A neutral Mo-on-S antisite in WMoS2Se2 in P-6m2 (24-atom cell) was studied in rev-vdW-DF2, where its computed gap between filled and empty levels equals 0.076 eV. The (001) facet of LiO2Ti in I41/amd, tetragonal (8.4 Å slab) was studied in DFT-r2SCAN, where its surface energy equals 0.98 J/m2. Ge2HfSiN4O2 in P1 was studied in MACE-MPA-0+D3(BJ) (machine-learned potential), where its bulk modulus equals 65 GPa. As at the Si position (site 1 of 10) in GeSi5 in Cm, monoclinic (1/30 substitution) was studied in PET-MAD-S 1.6 (machine-learned potential), where its substitution energy equals -0.04 eV. Within DFT-PBEsol, bismuthinite (Bi2S3) in Pnma, orthorhombic is found to have a highest zone-centre vibration of the computed cell of 288.9 cm⁻¹. An ultrathin sheet of As2Se3 in P21/c, monoclinic (2-layer slab) was studied in PBEsol+D3(BJ), where its ionization energy equals 5.11 eV. Ge2NiZr in Pmn21, orthorhombic was studied in DFT (LDA), where its density of states within about 0.2 eV of the Fermi level equals 0.410 states/eV per atom. Ge at the Sb position in Ag3SbSe3 in R3c, rhombohedral (1/4 substitution) was studied in DFT-PBE, where its substitution energy equals 0.41 eV. Within rev-vdW-DF2, Sb at the Pt position (next to 2 S and 4 Se) in Pt2SSe3 in Pm, monoclinic (x_Sb = 25%) is found to have a density of states within about 0.4 eV of the Fermi level of 0.366 states/eV per atom. CN4Nb4SiTa4 in C222, orthorhombic was studied in DFT-PBEsol, where its volume equals 12.8 Å³/atom. Within DFT-PBE, Ga at the Si position in C2NbSi in P63mc, hexagonal (x_Ga = 12.5%) is found to have a lattice constant a of 3.252 Å, a lattice constant c of 10.99 Å, a mean distance from the doped site to its 4 nearest neighbours of 2.070 Å and a change in volume per atom of 1.161 %. Within DFT (LDA), P at the C position in rock-salt CTi in Fm-3m, cubic (1/16 substitution) is found to have a density of states within about 0.4 eV of the Fermi level of 0.192 states/eV per atom. The (010) surface of PtPdGeSi in Pmc21 (6.1 Å film) was studied in PW91, where its work function equals 4.21 eV. Within DFT-PBE, a neutral S vacancy (site 5 of 5) in Cd2Zn3S5 in Cm (30-atom cell) is found to have a mean outward shift of the defect site's first shell of neighbours of -0.015 Å and a largest shift of a host atom of 0.713 Å. Within DFT-PBEsol, a neutral Ti monovacancy in Al2CuTi in P4/mmm, tetragonal (32 atoms/cell) is found to have a mean outward shift of the defect site's first shell of neighbours of -0.025 Å and a largest shift of a host atom of 0.041 Å. Au3Cu3Ni2 in P2/m, monoclinic was studied in DFT (LDA), where its mean distance from Cu to its 12 nearest neighbours equals 2.651 Å and its mean distance from Au to its 12 nearest neighbours equals 2.657 Å.